[revTPSS] Ta4NbW [Amm2] (remark: doubtful: it includes the strain energy of another functional's geometry): energy of mixing from Nb5W and Ta5W in the Cmmm structure = -4.217 meV/atom
[DFT-LDA] Ta3Nb2W [Cmmm, No. 65] (remark: doubtful: it includes the strain energy of another functional's geometry): energy of mixing from Nb5W and Ta5W in the Cmmm structure = -8.330 meV/atom